Calculated properties

B3LYP-D4/C-PCM with no outer waters predicts that aqueous [Ag(NH2OH)2(H2O)]⁺ (T-shaped, singlet, ligand bound by 2 amine N, protonated at O on N ×2; ligand, in any protonation state: hydroxylamine) has an Ag–N(amine) distance of 2.166 Å and a d(Ag–OH2) of 2.907 Å.